Computed values

| crystal | symmetry | functional | DOS at the Fermi level [per eV per atom] |
|---|---|---|---|
| Cu$_{5}$ZnAl$_{4}$ | P4/mmm, tetragonal | r²SCAN | 0.23 |
| Hf$_{4}$Bi$_{3}$Te | Pmmn, orthorhombic | r²SCAN+rVV10 | 0.41 |